With SevenNet-l3i5 (machine-learned potential), we obtain for ordered Hf0.5Zr0.5O2 [Cmmm] an energy relative to the I41/a structure of -9.46 meV/atom.
Calculations on tantalum oxide (TaO2) [I4_1/amd] with MACE-MPA-0 (machine-learned potential) yield an energy relative to the I41/a structure of 11.06 meV/atom.
Calculations on titanium niobium oxide (TiNbO4) [I-4m2] with LAK (remark: doubtful: it includes the strain energy of another functional's geometry) yield an energy relative to the I41/a structure of -72.04 meV/atom.